Calculated properties

With RPBE on rescaled r2SCAN geometries, we obtain for a free-standing (110) nanofilm (thickness 1.88 nm) of CoSi2 (Fm-3m) (thickness of 10 atomic planes) an electronic density of states at the Fermi energy, N(EF) of 0.395 states/(eV atom).
Calculations on substitutional Ta on the C site in 4H-SiC (4H polytype, C k site, charge state +1, Ta relaxed off-site, free-carrier scattering neglected, defect concentration 1×10²⁰ cm⁻³) with PBEsol (partly with r2SCAN force constants) + T-matrix and Boltzmann transport (remark: the same calculation in r2SCAN missed its lab check on dopants that give free carriers; the defect's scattering is probably a little low; from a small supercell, whose images affect the defect strongly) yield an average inverse relaxation time for phonon-defect scattering at 2 THz of 7.4 ns⁻¹, an average inverse relaxation time for phonon-defect scattering at 3 THz of 320 ns⁻¹, an average inverse relaxation time for phonon-defect scattering at 4 THz of 390 ns⁻¹, an average inverse relaxation time for phonon-defect scattering at 6 THz of 130 ns⁻¹, an average inverse relaxation time for phonon-defect scattering at 8 THz of 210 ns⁻¹ and an average inverse relaxation time for phonon-defect scattering at 12 THz of 170 ns⁻¹.
With r²SCAN, we obtain for a Ga atom (neighbours O at 1.84, 1.85, 1.89 and 1.95 Å; nearest metal Zn at 3.09 Å; 2.03 Å from the defect) at an O vacancy (charge +1; the missing O was bonded to 3 Ga; nearest metals Ga at 1.8 Å, Ga at 2.0 Å, Ga at 2.2 Å, Ga at 3.1 Å and Zn at 3.1 Å) in amorphous indium gallium zinc oxide with an atomic ratio of In:Ga:Zn = 1:4:1 (remark: not checked against measurements; a learned potential made the glass; it may ionize in a larger cell; this method's Ga and In couplings were 30 to 70% too small in two measured radicals; the isotropic part lacks core polarization; this form is never the stable one in HSE06) a ⁶⁹Ga isotropic hyperfine coupling constant of 157 MHz, a principal value of A(⁶⁹Ga) with the smallest magnitude of 152 MHz, a ⁶⁹Ga hyperfine coupling Ayy (intermediate-magnitude principal value) of 153 MHz and a principal ⁶⁹Ga hyperfine coupling constant of largest magnitude of 166 MHz.
With r2SCAN+rVV10//rev-vdW-DF2, we obtain for splitting of chemisorbed CH3C(C)CH3 into adsorbed CH3C(C)CH2 and a hydrogen adatom on Si-terminated TaSi2(10-12) (remark: the same calculation in rev-vdW-DF2 missed its lab check) an activation barrier relative to the adsorbed reactant of 0.78 eV.